monoclinic HfO2 in No. 14, Mn dopant on a Hf site, net spin 4 μB at charge -1 and 5 μB at charge -2
functional: DFT-HSE06
remark: other motions may carry the capture; the host also self-traps holes; such barriers missed their lab check, and real ones can be far lower
Marcus barrier for valence-band hole capture by the -2 charge state: 0.31 eV